{"formula": "amorphous HfO2 with 6.7 OH per nm²", "case": "S atom (bonded to 2 H, and to Hf of the surface) of intact adsorbed H2S, coverage 0.84 per nm²", "xc": "PBEsol ΔSCF on r2SCAN+rVV10 geometries", "remark": "its lab check passed, but had no case like this; one small patch, and a learned potential made the glass", "S 2p3/2 core-level binding energy (CLBE, from the surface's pre-adsorption vacuum level, aligned to one measured peak) [eV]": 168.66}
{"formula": "C54 titanium disilicide", "case": "nickel–vacancy defect pair (Ni_Ti–Vac_Ti), at the global minimum of its migration energy profile", "xc": "r²SCAN", "remark": "not checked against measurements", "algebraically smallest eigenvalue of P_ij, the elastic dipole tensor (positive if the crystal expands) [eV]": -14.1, "second-largest principal component of the elastic dipole tensor (positive if the defect expands the lattice) [eV]": -8.7, "P_1 (elastic dipole principal values ordered P_1 ≥ P_2 ≥ P_3, positive for dilatation of the crystal) [eV]": -4.3}
{"formula": "gaseous BMeI", "case": "name: iodo(methyl)boron", "xc": "ωB97M-V//ωB97X-D3(BJ)", "remark": "not checked against measurements", "vertical ionisation energy (VIE) [eV]": 7.59, "vertical electron affinity EA_v [eV]": 0.45, "adiabatic electron affinity E_ea [eV]": 1.12, "vertical detachment energy of the anion [eV]": 1.89}
{"formula": "L12 trinickel silicide", "xc": "r2SCAN+SOC", "remark": "not checked against measurements", "spin-summed Fermi surface area [Å⁻²]": 12.5, "average carrier speed at the Fermi level [×10⁵ m/s]": 1.84, "density of states at the Fermi level [states/(eV atom)]": 0.567}